First-principles data

Ti(OiPr)4 adsorbed on bare anatase TiO2(101), adsorbed without dissociation, 0.52/nm² by RPBE-D3//r2SCAN+rVV10 (remark: not checked against measurements; at best metastable, as a reacted form is lower in r2SCAN+rVV10) -> binding energy to the surface (negative if bound) -2.12 eV
the reaction CH3C* → CH3* + C* on Co/Si-terminated CoSi(100) by rev-vdW-DF2 -> C–C separation in the transition state of the bond undergoing scission 2.19 angstrom, abs(ν_imag) at the TS, rigid slab 470 1/cm, net Bader charge on the adsorbate in the activated complex -1.76 e, zero-point vibrational energy correction to the forward reaction barrier -0.10 eV
gaseous Ni(SiH3)Cp by ωB97X-D3(BJ) -> μ 3.24 D
the first transition state in the aqueous cleavage of the Si-O bond of Si(OSiH3)2(OCH3)-OSiH3 (a cluster model of SiO2) by acid hydrolysis with H3O⁺, 3 further explicit waters, etchant at 1 mol/L, associative path; at this point: Si-O forms and 2 H transfers by B3LYP-D4/C-PCM -> interatomic distance r(Si-O) for the bond to the departing group 1.630 angstrom, absolute value of the imaginary frequency 450 1/cm, forming Si–O bond distance 1.923 angstrom, angle between the forming bond and the leaving-group bond 86 deg
β-Si3N4(0001) surface bearing 6.0 NH2 and 6.0 NH per nm², with adsorbed SiH2Cl2, adsorbed without dissociation, 0.67/nm² by r2SCAN+rVV10 -> nearest nonbonded approach of adsorbate Si to surface N 3.04 angstrom, largest change in silicon-chlorine bond length on adsorption 0.029 angstrom, largest change in silicon-hydrogen bond length on adsorption -0.020 angstrom
Nb, orientation-averaged, single crystal, diffuse surface scattering (p = 0) by r2SCAN + SOC + a Boltzmann size-effect model (remark: not checked against measurements; the phonons aren't converged) -> 295 K resistivity of a square nanowire, 5 nm × 5 nm cross-section 27.3 uOhm cm, 295 K resistivity of a square nanowire, 10 nm × 10 nm cross-section 23.2 uOhm cm, 295 K resistivity of a square nanowire, 20 nm × 20 nm cross-section 21.3 uOhm cm, 295 K resistivity of a square nanowire, 50 nm × 50 nm cross-section 20.2 uOhm cm
vitreous AlN, reaction Al-N + H2 → Al-H + H-N of one molecule with one Al-N bond, at one 1.79 Å bond picked for a low product, with the attacked Al bonded to 4 N, and the leaving N to 3 Al at angles of 107° and 136° to the bond, in the product by r2SCAN+rVV10 (remark: a learned potential made the glass; other bonds change too; the attacked bond doesn't fully break) -> Bader charge on Al at the site of attack 2.42 e, net atomic charge of the leaving N from Bader analysis -1.99 e, QTAIM charge of the molecule's attacking H atom -0.82 e, QTAIM charge of the transferred H atom 0.36 e
monoclinic HfO2, C_O–Vac_O pair, charge +1, spin 1/2, on the O site with 4 Hf at a mean 2.20 Å and the O site with 3 Hf at a mean 2.08 Å, about C1 symmetry, nucleus: O with 3 Hf at 2.05 to 2.12 Å, 4.4 Å from the atom with the most spin by hybrid DFT (HSE06) (remark: this charge is never the stable one) -> smallest-magnitude principal value of the ¹⁷O hyperfine tensor -7.72 MHz, ¹⁷O principal hyperfine coupling constant (middle by magnitude) -7.77 MHz, ¹⁷O A-tensor eigenvalue of largest magnitude -16.1 MHz, core spin-polarisation contribution to A_iso(¹⁷O) 2.16 MHz
Al3Ti in #139, off-center O_Al, Al 2b site, D0_22 structure by LAK + defect scattering theory (remark: not checked against measurements) -> direction-averaged residual resistivity per atomic percent in the dilute limit 30.8 μΩ cm per at.%
Ge, point defect Ag_Ge, spin-polarized, total moment 0 μB at charge state +1 and 1 μB at charge state 0 by HISS (remark: the spin is unsure; a lower electronic state was found; such values missed their lab check) -> vertical transition energy for radiative electron capture, initial charge state +1 0.90 eV, vertical optical ionization energy, electron to the conduction band, initial charge state 0 1.06 eV, vertical absorption energy for exciting a valence band electron to the defect at charge +1 0.17 eV
amorphous oxide of In and Zn in the atomic ratio 1:3, Zn atom (bonded to 4 O; to 5 O without the defect; 3.72 Å from the defect) at an O vacancy (charge +2; the missing O was bonded to 2 In and 2 Zn; nearest metals In at 2.2 Å, Zn at 2.5 Å, Zn at 2.5 Å, In at 2.7 Å and In at 3.2 Å) by DFT (r2SCAN) (remark: not checked against measurements; a learned potential made the glass; without the cell's charged background, about 0.2 eV higher per unit of positive charge; with the core hole its sign may differ) -> ΔE_B(Zn 1s, initial state) with respect to the pristine-film Zn average -0.17 eV, change in the atom's initial-state Zn 1s binding energy on introducing the defect -0.17 eV
slab model of the monoclinic Hf0.5Zr0.5O2 (001) surface (P21/c, free-standing, 8 cation layers), Hf and Zr ordered on alternating planes, unpassivated by HSE06 on r2SCAN+rVV10 geometries (remark: not checked against measurements) -> specific surface energy (mean of both faces) 1.54 J m-2, energy measured from that of the bulk P21/c monoclinic structure 320.6 meV per cation, total energy of the corresponding bulk phase relative to the bulk m-phase (P21/c) 0.1 meV per cation, unsigned vacuum potential jump ΔV_vac between opposite faces 0.17 eV